r2SCAN gives a (10-10) slab of Au2Cu3InSn6 (No. 164) (11.2 Å thick film) a work function of 4.32 eV. PBEsol predicts that a (10-11) slab of Ti7Sn4 (No. 166) (4.8 Å thick film) has a work function of 4.00 eV. MS1 gives a (1 1 0) slab of Y2Ni3 (No. 64) (8.8 Å thick film) a work function of 3.27 eV. mBEEF gives a (1 1 0) slab of TaCo5Al4 (No. 123) (7.9 Å thick film) a work function of 4.76 eV. HISS+SOC gives a (101)-oriented film of RhAuIn4 (~7 Å thick ({111} of the parent cubic lattice), outermost In replaced by Ga) a work function of 4.26 eV. HISS predicts that a (0 0 1) slab of Ca2Ni (No. 63) (9.9 Å thick film) has a work function of 2.71 eV. PBEsol predicts that a (11-20) slab of Nb3PdS6 (No. 148) (5.8 Å thick film) has a work function of 5.30 eV. r2SCAN predicts that a (0001) slab of TiCo3 (No. 166) (12.3 Å thick film) (remark: doubtful) has a work function of 4.78 eV. PBEsol gives the (100) surface of Fe10Si (C2/m) (9.9 Å film) a work function of 4.13 eV. LDA predicts that the (001) surface of Ta4NbC4 (I4/m) (8.9 Å film) has a work function of 3.77 eV. HSE06 gives a (11-20)-oriented film of PtAu3 (around 7 Å thick, {110} surface in the parent cubic setting) a work function of 4.98 eV. optB88-vdW gives a (10-10)-oriented film of TiPdIn (roughly 8 angstroms thick) a work function of 4.99 eV.